H/Si(001)-(2×1), H-covered everywhere but the reaction site, reaction I* + H* → HI(g) (recombinative desorption) at the two atoms of one dimer (Si-I and Ge-H), 2.36 nm² cell; HSE06-D3(BJ)//r2SCAN+rVV10 (remark: r2SCAN+rVV10 missed its lab check on barriers; a lower path may exist; no saddle was found); activation energy barrier (Ea) 2.89 eV
(101)-oriented alpha-cristobalite SiO2 with a silanol number of 4.9 OH/nm2 (all single silanols), reaction O-Si(NCO)3* + H2O → O-Si(NCO)2(OH)* + HNCO (co-reactant's ligand exchange; following O-H* + Si(NCO)4 → O-Si(NCO)3* + HNCO; the grafted Si is bonded to one O of the surface), 1.63 nm² cell; RPBE//r2SCAN+rVV10 (remark: r2SCAN+rVV10 missed its lab check on barriers); barrier height ΔE‡ referenced to the adsorbed reactant state 1.31 eV; ΔETS (vs. separated reactants) 0.92 eV; reverse activation barrier Ea,r with respect to the adsorbed products 1.39 eV
bromine-passivated Ge(100)-2×1 surface with one bromine atom on each dimer atom, etch step (*Ge)2GeBr2 + H2O(g) → (*Ge)GeBr2(OH) + *GeH (H2O breaking the Ge-Ge back bond; once the site has reacted with 1 Br2), 1.28 nm² cell; HSE06-D3(BJ)//r2SCAN+rVV10 with a ωB97M-V cluster correction (remark: r2SCAN+rVV10 missed its lab check on barriers; a higher saddle may lie on the way; includes the strain of a crowded layer; one ligand starts as a bridge to another atom; other bonds change too; the saddle covers only a later part of the step); ΔE‡ relative to the adsorbed reactants 0.60 eV; ΔETS vs. isolated reactants 0.34 eV; overall barrier height (largest energy of any state relative to any preceding state) 0.60 eV
MgSiO3 in the amorphous state, reaction Si-O + HBr → Si-Br + H-O of one molecule with one Si-O bond, at the bond with the lowest transition state found; r2SCAN on r2SCAN+rVV10 geometries (remark: barely checked against measurements; a learned potential made the glass; probably about 0.2 eV too low, to judge by coupled cluster on molecules; the search is unsure in glasses with a metal; the molecule may have easier ways to react; a higher saddle may lie on the way; includes the molecule's move from another atom, where it may react more easily); activation energy relative to the molecule's lowest-energy state next to the bond 0.04 eV